| compound | space group | case | functional | remark | result |
|---|---|---|---|---|---|
| monoclinic HfO2 | - | Y-on-Hf substitution complexed with a H interstitial, most stable configuration of each charge state | HSEsol | not checked against measurements | algebraically smallest eigenvalue of P_ij, the elastic dipole tensor, in the 0 charge state (positive if the crystal expands) 5.3 eV; middle principal value of the elastic dipole tensor P_ij at q = 0 (positive = expands the crystal) 9.4 eV; P_1 in the 0 charge state (elastic dipole principal values ordered P_1 ≥ P_2 ≥ P_3, positive for dilatation of the crystal) 14.3 eV |
| 3C-SiC | F-43m | interstitial Ta, in the lowest form on its migration path | hybrid DFT (HSE06) | not checked against measurements | lowest eigenvalue of the elastic dipole tensor in charge state +4, with the Fermi level at the VBM (positive for lattice expansion) 24.1 eV; elastic dipole tensor, middle principal component, q = +4, E_F at VBM, positive if the defect expands the lattice 24.2 eV; elastic dipole tensor, max. principal value (q = +4, E_F at VBM, > 0 for expansion) 25.2 eV |
| θ-Al2O3 | - | S-on-O substitution complexed with a missing O atom, in the energetically most favorable arrangement on its migration route | hybrid DFT (HSE06) | not checked against measurements | algebraically smallest eigenvalue of P_ij, the elastic dipole tensor, in the 0 charge state (positive if the crystal expands) 6.1 eV; middle principal value of the elastic dipole tensor P_ij at q = 0 (positive = expands the crystal) 6.7 eV; P_1 in the 0 charge state (elastic dipole principal values ordered P_1 ≥ P_2 ≥ P_3, positive for dilatation of the crystal) 20.1 eV |
| wurtzite AlN | - | Ca-on-Al substitution complexed with a Mg-on-Al substitution, most stable configuration of each charge state | hybrid DFT (HSE06) | not checked against measurements | lowest eigenvalue of the elastic dipole tensor in charge state -1, with the Fermi level at the VBM (positive for lattice expansion) 11.1 eV; elastic dipole tensor, middle principal component, q = -1, E_F at VBM, positive if the defect expands the lattice 29.0 eV; elastic dipole tensor, max. principal value (q = -1, E_F at VBM, > 0 for expansion) 29.2 eV |